DFT results

Formula, Space group, System, Theory, "Calculated direct gap Eg,dir [eV]"
AlPO₄, I4̄, -1.5% biaxial strain in the (001) plane, optB88-vdW, 5.812
Ge₄SSe₃, Pmm2, -, r²SCAN+rVV10, 0.831
MoSSe, P6̄m2, +2% uniaxial strain along [11-20], DFT-LDA, 0.703
Ba₂LaTaO₆, Fm3̄m, -, DFT (PBEsol), 3.497
Si₂N₂O, Cmc2₁, -1% uniaxial strain along [100], HSE06@PBE, 6.473
WO₂F₂, Pmc2₁, +1% biaxial strain in the (100) plane, rev-vdW-DF2, 3.143
Cu₃NbS₄, P4̄3m, on the lattice of Cu3VS4, DFT (r2SCAN), 2.221
GeSi2, P-3m1, -2.4% biaxial strain in the (0001) plane, GW (G0W0@PBE), 1.857